Crystal & Space group & Theory & Root-mean-square displacement of Ba along one axis at 0 K [angstrom] & Root-mean-square displacement of Sb along one axis at 0 K [angstrom] & Root-mean-square displacement of F along one axis at 0 K [angstrom] \\
\hline
BaF₇Sb & P1̄ & r²SCAN & 0.041 & 0.037 & 0.070 \\